Calculated properties

LAK on r2SCAN geometries gives a Zn atom (bonded to 4 O at 1.88 to 1.99 Å) in amorphous Ga-Zn oxide (Ga:Zn = 2:1) (defect-free, quenched sample 1) (remark: such values missed their lab check; a learned potential made the glass) a zinc-67 quadrupolar coupling C_Q of 14.3 MHz.